Simulation summary

r2SCAN predicts that MgPt4Pd4 [I4/mmm, no. 139] has a cell length a of 8.399 angstrom and a length of lattice vector c of 3.856 angstrom.
r2SCAN gives a Pt-for-Rh substitution (site 2 of 4) in Ca3Rh8In [R3m, no. 160] (1 out of 32) a cell length a of 5.265 angstrom, a length of lattice vector c of 25.88 angstrom, a mean dopant–neighbour distance over the 6 closest atoms of 2.689 angstrom and a relative variation of the volume per atom of 0.203 %.